Calculated properties

| Compound | Space group | System | Functional | Remark | Result |
|---|---|---|---|---|---|
| wurtzite gallium mononitride | P6₃mc | Se_N center, defects of charge +1 at 1×10²⁰ cm⁻³, no scattering by free electrons or holes, mean over crystal directions | PBEsol (partly with r2SCAN force constants) + T-matrix and Boltzmann transport | the same calculation in r2SCAN missed its lab check on dopants that give free carriers; the defect's scattering is probably a little low | phonon thermal conductivity k_ph at 300 K for a Casimir length of 20 nm 15.7 W/(m K); phonon thermal conductivity k_ph at 300 K for a Casimir length of 100 nm 34.2 W/(m K); phonon thermal conductivity k_ph at 300 K for a Casimir length of 1000 nm 65.1 W/(m K) |
| IGZO | R3m | Sb_Zn center, ordered structure, charge state +1, phonon-carrier scattering neglected, defect concentration 1×10²⁰ cm⁻³, directionally averaged | r2SCAN + T-matrix and Boltzmann transport | this method missed its lab check on dopants that give free carriers; the real, disordered material conducts heat much less well | phonon thermal conductivity at 300 K with the defect's mass mismatch but unchanged force constants 22.2 W/(m K) |
| β-Si3N4 | P63/m | C on N's site, 2c (on the threefold axis) N site, charge -1, no free-carrier scattering, 1e20 defects/cm³ | PBEsol (partly with r2SCAN force constants) + T-matrix and Boltzmann transport | the same calculation in r2SCAN missed its lab check on dopants that give free carriers; the defect's scattering is probably a little low; the change in the bonds probably reaches beyond the atoms calculated; this method makes the pure crystal's conductivity far too high | κ_L (⊥ c, 300 K) 101 W/(m K); κ_L ∥ c at 300 K 224 W/(m K) |
| c-boron nitride | - | Mo_B center, q = +1, S = 2/2, without phonon–carrier scattering, n_def = 1×10²⁰ cm⁻³ | HSE06 (partly with r2SCAN force constants) + T-matrix and Boltzmann transport | the same calculation in r2SCAN missed its lab check on dopants that give free carriers; the defect's scattering is probably a little low; leaves out scattering by the defect's spin or reorientation; from a small supercell, whose images affect the defect strongly | κ_L (300 K, defect IFC perturbation only) 382 W/(m K) |
| aluminium antimonide | F4̄3m | C_Sb center, net charge -1 per defect, number density 1 x 10^20/cm^3, scattering by free charge carriers excluded | r2SCAN + T-matrix and Boltzmann transport | this method missed its lab check on dopants that give free carriers; the defect's scattering is probably a little low | κ_L (300 K, defect IFC perturbation only) 30.3 W/(m K) |
| wurtzite aluminium nitride | P6₃mc | La_Al center, defect charge q = 0, orientation-averaged | r2SCAN + T-matrix and Boltzmann transport | this method missed its lab check | phononic thermal conductivity at 300 K with 1 × 10¹⁷ defects per cubic centimeter 340 W/(m K); phonon heat conductivity for 1 × 10¹⁸ defects per cubic centimetre at 300 K 318 W/(m K); κ_L at 300 K with 1 × 10¹⁹ defects/cm³ 243 W/(m K); phonon thermal conductivity at 300 K and a defect density of 1 × 10²⁰ cm⁻³ 107 W/(m K); lattice thermal conductivity (LTC) with 1 × 10^21 defects/cm^3 at T = 300 K 27.6 W/(m K) |
| 3C-SiC | F-43m | Be on C's site, charge +4, Be relaxed off the site, like an interstitial beside a vacancy, no free-carrier scattering, 1e20 defects/cm³ | r2SCAN + T-matrix and Boltzmann transport | this method missed its lab check on dopants that give free carriers; the defect's scattering is probably a little low; may not be converged in the phonon mesh | phonon thermal conductivity k_ph at 300 K for a Casimir length of 20 nm 26.9 W/(m K); phonon thermal conductivity k_ph at 300 K for a Casimir length of 100 nm 54.5 W/(m K); phonon thermal conductivity k_ph at 300 K for a Casimir length of 1000 nm 96.6 W/(m K) |
| cubic diamond (carbon) | - | N_C center, charge-neutral, 1 unpaired spin | PBEsol (partly with r2SCAN force constants) + T-matrix and Boltzmann transport | the same calculation in r2SCAN missed its lab check; leaves out scattering by the defect's spin or reorientation; from a small supercell, whose images affect the defect strongly | phononic thermal conductivity at 300 K with 1 × 10¹⁷ defects per cubic centimeter 2310 W/(m K); phonon heat conductivity for 1 × 10¹⁸ defects per cubic centimetre at 300 K 2270 W/(m K); κ_L at 300 K with 1 × 10¹⁹ defects/cm³ 1970 W/(m K); phonon thermal conductivity at 300 K and a defect density of 1 × 10²⁰ cm⁻³ 1130 W/(m K); lattice thermal conductivity (LTC) with 1 × 10^21 defects/cm^3 at T = 300 K 478 W/(m K) |